{"formula": "La₂AgIn₇", "sg": "P4mm, no. 99", "xc": "r²SCAN", "unscreened Drude plasma energy [eV]": 3.19, "lowest bare plasma energy over all polarisations [eV]": 1.75, "first (lowest) plasmon energy [eV]": 11.38, "localised surface plasmon Q factor (−ε1/ε2) for 633 nm light": 0.18, "solar absorptivity of the opaque material [%]": 35, "daylight transmission at 10 nm thickness [%]": 17}
{"formula": "Tm₂ReC₂", "sg": "Pnma, no. 62", "xc": "r²SCAN", "DOS(EF) (with SOC) [per eV per atom]": 0.36}
{"formula": "HfTi₃C₂Sb₂", "sg": "P3m1, no. 156", "xc": "r²SCAN", "5d orbital population per Hf atom (occupied states)": 3.1, "3d orbital population per Ti atom (occupied states)": 2.9, "occupied Ti 3d band center relative to the Fermi level [eV]": -2.52, "2p orbital population per C atom (occupied states)": 3.4, "occupied C 2p band center relative to the Fermi level [eV]": -3.62, "5s orbital population per Sb atom (occupied states)": 1.6}
{"formula": "Y₂Co₂Zn", "sg": "Immm, no. 71", "xc": "r²SCAN", "D(EF) [per eV per atom]": 0.56}
{"formula": "KSrLaBr₆", "sg": "P3̄1c, no. 163", "xc": "r2SCAN+rVV10", "Vzz at the Br nucleus [×10²¹ V/m²]": -6.32, "Br-site field-gradient asymmetry parameter": 0.42, "Br quadrupolar coupling magnitude [MHz]": 47.2, "highest ν_NQR(Br) [MHz]": 24.3}
{"formula": "TlCeAgS₃", "sg": "Cmcm, no. 63", "xc": "r2SCAN+rVV10", "average volume per atom [Å^3/atom]": 24.5}
{"formula": "Nb₂WSeS₅", "sg": "Cm, no. 8", "xc": "r2SCAN+rVV10", "DOS(EF) (with SOC) [per eV per atom]": 0.57}
{"formula": "CaPb3", "sg": "Pm-3m", "xc": "r²SCAN", "average QTAIM charge of Ca [e]": 1.34, "average QTAIM charge of Pb [e]": -0.45}
{"formula": "Tl₂MnF₆", "sg": "Fm3̄m, no. 225", "xc": "r2SCAN+U", "average volume per atom [Å^3/atom]": 17.0}
{"formula": "SrY2PdO5", "sg": "P4/mbm", "xc": "r²SCAN", "E_above_hull [meV per atom]": 56, "cohesive energy of the solid [eV/atom]": 6.08, "mass density [g/cc]": 6.21}
{"formula": "Sc₂Hf₃Fe₂", "sg": "C2/m, no. 12", "xc": "r²SCAN", "bulk resistivity times mean free path along the axis where the product is largest [×10⁻¹⁶ Ω m²]": 51.5}
{"formula": "Sc3ZrRu", "sg": "C2/m", "xc": "r²SCAN", "D(EF) [per eV per atom]": 0.69}
{"formula": "Ti3IrAl2N", "sg": "Fd-3m", "xc": "r²SCAN", "CIELAB lightness L*": 76, "color coordinate a*": 1, "b*": 5, "CIELAB chroma C*": 5}
{"formula": "Pb3O4", "sg": "P42/mbc", "xc": "r²SCAN", "energy separation ΔE to the next valence band [eV]": 0.00}
{"formula": "MnGaIrO₆", "sg": "C2/c, no. 15", "xc": "HSE06", "calculated band gap [eV]": 1.12}
{"formula": "Ti2Ta3Ge3", "sg": "P63/mcm", "xc": "r²SCAN", "Fermi-level DOS projected onto Ti 3d orbitals (per eV per Ti atom)": 1.07, "Fermi-level DOS projected onto Ta 5d orbitals (per eV per Ta atom)": 1.33, "Fermi-level DOS projected onto Ge 4s orbitals (per eV per Ge atom)": 0.025, "Fermi-level DOS projected onto Ge 4p orbitals (per eV per Ge atom)": 0.12}